At the r2SCAN level, cleavage through a sheet of Bi on Si sites in the (100) plane of Si [Fd-3m] (1.69 Bi per nm² or 1 per 4 primitive cells of the plane, neutral cell, cut between atomic planes 1.36 Å apart, with Bi in the crystal before cleaving) shows a QTAIM atomic charge q(Bi) of -0.23 e, a nearest Bi–Si separation of 2.626 Å and an elongation along the sheet normal of 0.14 Å.
According to ωB97M-V//ωB97X-D3(BJ), gaseous NbBr5 (name: niobium pentabromide) (remark: not checked against measurements; far from the other functionals) has an AEA of 3.62 eV and a VDE (anion) of 3.74 eV.
According to CCSD(T)//ωB97X-D3(BJ), the dissociation of an isolated MnOBr2 molecule into MnBr2 and O⁻ upon capture of a free electron (remark: not checked against measurements; some of this molecule's thresholds have a large triples correction; spin-contaminated) has a thermochemical reaction threshold ΔE(0 K) of 1.00 eV.
According to r2SCAN, an In atom (neighbours O at 2.07, 2.10, 2.11, 2.19 and 2.61 Å; H at 2.21 Å; nearest metal Ga at 3.21 Å; 2.21 Å from the defect) at interstitial H (charge 0; as H on metal; nearest metals Zn at 1.7 Å, In at 2.2 Å, Ga at 2.7 Å, Ga at 3.1 Å and Ga at 3.2 Å) in amorphous form of InGaZnO4 (remark: a learned potential made the glass; the structure isn't a minimum in HSE06; this form is never the stable one in HSE06) has a s-orbital spin population in the atom's PAW sphere of -0.004 electrons, a p-orbital spin population in the atom's PAW sphere of 0.004 electrons and a d-projected spin population within the atomic PAW sphere of 0.012 electrons.
At the LAK on r²SCAN geometries level, a Zn atom (bonded to 4 O; 3.83 Å from the defect) at interstitial H (charge +1; as a hydroxyl; nearest metals Zn at 2.5 Å, Zn at 2.6 Å, In at 2.7 Å, In at 3.0 Å and Zn at 3.3 Å) in amorphous In-Ga-Zn-O (In:Ga:Zn = 5:1:6) (remark: such values missed their lab check; a learned potential made the glass) shows a ⁶⁷Zn quadrupolar coupling constant C_Q of -24.1 MHz.
At the scalar-relativistic r²SCAN level, a two-atom system of uncharged Zr and Hg in free space (lowest electronic state found, head-on collision, by centre-of-mass energy) (remark: not checked against measurements) shows a closest-approach distance at 300 eV of 0.976 Å, a closest-approach distance at 1000 eV of 0.732 Å and a closest-approach distance at 3000 eV of 0.533 Å.
At the transition-state theory on r²SCAN+rVV10 level, the reaction HfCp(NMe2)3 → C11H22HfN3* + H* (by C-H scission; HfCp(NMe2)3 = (cyclopentadienyl)tris(dimethylamido)hafnium) at a full inhibitor layer of pyridine (bound by pyridine → C5H4N* + ½ H2; 4.7 per nm²), less one molecule per cell, on bare Cu(111) surface (1.48 nm² cell, gas at 10 Pa) (remark: not checked against measurements; with estimated vibrations) shows an Arrhenius parameter Ea for the rate constant from the adsorbed state at 250 °C of 1.41 eV, a base-10 logarithm of the Arrhenius A factor for reaction from the adsorbed precursor state in s⁻¹ at 250 °C of 12.7, a log10 of the rate constant from the adsorbed state in s⁻¹ at 250 °C of -0.8 and a log10 of the reaction probability per impingement at T = 250 °C of -12.1.
According to HSE06 on r²SCAN geometries, an In atom (bonded to 5 O at 2.05 to 2.23 Å) in amorphous In-Ga-Zn-O (In:Ga:Zn = 2:1:1) (defect-free, quenched sample 1) (remark: such values missed their lab check, which had only other elements; a learned potential made the glass) has a ¹¹⁵In quadrupolar coupling constant C_Q of -266 MHz.
According to RPBE//rev-vdW-DF2, the (101) surface of molybdenum silicide Mo5Si3 [#140] (outer planes as cut: Mo/Mo/Si/Mo at depths of 0.0/0.7/1.1/1.3 Å, axes: 9.7 × 9.7 × 4.9 Å) (remark: not checked against measurements) has a workfunction of 4.05 eV.
At the PBE0-D3(BJ) on r²SCAN+rVV10 geometries level, the reaction Ta-O + NH3 → Ta-NH2 + H-O of one molecule with one Ta-O bond in amorphous Ta2O5 network (at one 2.04 Å bond picked for a low transition state, with the attacked Ta bonded to 6 O, and the leaving O to 2 Ta at an angle of 110° to the bond) (remark: a learned potential made the glass; the attacked bond doesn't fully break) shows a theoretical E_LUMO − E_HOMO at Γ for the TS cell of 4.79 eV and a theoretical band gap Eg of the simulation cell (Γ point, product) of 5.31 eV.
According to HSE06, the F–F complex (F_{O}–F_{i}) in baddeleyite-type HfO2 (charge +1, spin 1/2, on the O site with 3 Hf at a mean 2.08 Å, about C1 symmetry, nucleus: O with 1 F at 2.13 Å, 3 Hf at 2.16 to 2.22 Å and 1 O at 2.22 Å, with the most spin) (remark: a lower, rearranged state exists) has a ¹⁷O A-tensor eigenvalue of smallest magnitude of 47.2 MHz, an intermediate-magnitude principal value of the ¹⁷O hyperfine tensor of 47.7 MHz, an oxygen-17 hyperfine interaction tensor eigenvalue farthest from zero of -294 MHz and a core-polarization contribution to the ¹⁷O isotropic hyperfine coupling constant of 97.8 MHz.
According to PBEsol + Boltzmann transport with a constant relaxation time, the lanthanum iridium silicide LaIr2Si2 [#139] (r2SCAN structure) (remark: the same calculation in r2SCAN missed its lab check on Hall coefficients for a constant mean free path; so anisotropic that a polycrystal's value can lie far from the mean) has an ordinary Hall coefficient R0 at 295 K in a weak field parallel to a (negative for electron-like carriers) of 4.81 ×10⁻¹⁰ m³/C, an ordinary weak-field Hall coefficient at 295 K with the field along the c axis (negative for electron-like carriers) of 4.05 ×10⁻¹⁰ m³/C and a direction-averaged ordinary low-field Hall coefficient RH at 295 K (negative for electrons) of 4.56 ×10⁻¹⁰ m³/C.
At the HSE06 on r²SCAN+rVV10 geometries level, 3-layer H-phase MoTe2 with the stacking sequence AbA-CaC-AbA (sites lettered from the bottom, anions in capitals) (remark: not checked against measurements) shows a contribution of layer 2 from the bottom to the conduction band minimum of 56 % and a contribution of layer 3 from the bottom to the conduction band minimum of 22 %.
At the rev-vdW-DF2//r²SCAN+rVV10 level, acetic acid adsorbed on O-terminated TiN(111) with 1 ML O on the sites of the next N layer and H on 1/3 of the O atoms (0.93 nm² cell) (remark: not checked against measurements) shows an adsorption energy for molecular (undissociated) adsorption, negative if favorable of -0.89 eV.
According to HSE06-D3(BJ)//r²SCAN+rVV10, the etch reaction SnF4(s) + PMe3(g) → SnF4(PMe3)(g) of bulk SnF4 [I4/mmm] (remark: only r2SCAN+rVV10 has a lab check's verdict) has an energy change of the overall reaction per etched atom of 0.23 eV.
At the r²SCAN+rVV10 level, the reaction WF4* → WF3* + F* (further dissociation; following WF6 → WF5* + F* and then WF5* → WF4* + F*; the grafted W is bonded to three Ru of the surface) on bare Ru(0001) surface (1.01 nm² cell) (remark: not checked against measurements) shows an activation barrier of 1.08 eV and a reverse activation energy of 0.19 eV.
At the RPBE//r²SCAN+rVV10 level, the reaction HCl(g) → HCl(surface, split or whole) on initially bare wurtzite ZnO(10-10), after adsorbing 4.5 HCl per nm² (1.34 nm² cell) (remark: not checked against measurements) shows an average ΔE of reaction over the coverage range from zero to the present coverage of -1.66 eV and a mean ΔE_rxn from 3.0 nm⁻² up to this coverage of -1.53 eV.
At the r²SCAN with spin–orbit coupling level, intermetallic LaMgCu2 [#194] (r2SCAN structure) shows a specific Sharvin conductance, (0001) plane of 0.366 ×10¹⁵ S/m², a specific Sharvin conductance, (10-10) plane of 0.645 ×10¹⁵ S/m², a specific Sharvin conductance, (11-20) plane of 0.648 ×10¹⁵ S/m² and a specific Sharvin conductance, (10-11) plane of 0.619 ×10¹⁵ S/m².
At the r2SCAN level, an interstitial H atom (H_{i}) in Ag (in the lowest form on its migration path) (remark: a rival form or path lies close; the same calculation in PBEsol missed its lab check) shows a principal value of the isotropic elastic dipole tensor, P (positive = expansive) of 2.1 eV.
At the PBE0-D3(BJ) level, gaseous [AlMe2(SH)]2 shows an electric dipole moment of 1.45 D, an E_HOMO of -7.73 eV, a theoretical HOMO–LUMO gap of 7.09 eV, an E_ZPVE of 431.0 kJ/mol, a S° at T = 298 K of 516 J/(mol K) and a strongest IR band position (harmonic) of 716 1/cm.
According to HSE06 on r²SCAN geometries, an ordered alloy with Si on 1 of 8 Ge sites in Ge [Fd-3m] (neutral Ge7Si cell of symmetry P-43m, in tension along [111], other stresses relaxed) (remark: not checked against measurements; a rough estimate, from a coarse k-mesh; earlier instabilities weren't tested) has an estimated ideal tensile strength σ_ideal at the r2SCAN peak-stress strain of 16.5 GPa.
According to RPBE//r²SCAN+rVV10, the etch step *MoOF2 + *F → MoOF3(g) (the Mo is an adatom, and takes F from the terrace) on Mo(110) with 0.9 F per nm² on its terrace (1.12 nm² cell) (remark: not checked against measurements; a structure isn't fully relaxed) has a reaction energy to the adsorbed products, before desorption of 0.29 eV and a reaction energy to the adsorbed product in its lowest form found of 0.07 eV.
At the r²SCAN+rVV10 level, wurtzite Al0.67Sc0.33N with Ca on 12.5% of the cation sites and compensating vacancies on 4.17% of the N sites (stress-free, one quasi-random Al26Sc16Ca6N46 cell, single domain) (remark: this method missed its lab check; linear only in small strains) shows a d33 piezoelectric coefficient of 47.3 pm/V, a d31 piezoelectric coefficient of -16.6 pm/V, a d15 piezoelectric coefficient of -2.9 pm/V and a d33,f (clamped film, along c) of 21.22 pm/V.
At the r²SCAN ΔSCF on r²SCAN+rVV10 geometries level, an N atom (in C6H18HfMgN3O; bonded to 2 C and Hf; one of 2 alike) of the adsorbed product of the step Mg-O-H* + Hf(NMe2)4 → Mg-O-Hf(NMe2)3* + HNMe2 (earlier: MgCp2 binds at O-H and loses Cp as CpH, then H2O replaces the grafted group's Cp with OH, releasing CpH) on α-cristobalite SiO2(101) with 4.9 single silanols per nm² (coverage 0.61 per nm²) (remark: its lab check passed, but had no case like this; the product may have lower forms) shows a N 1s BE (vs. E_vac of the adsorbate-free surface, one-point calibration to experiment) of 403.51 eV.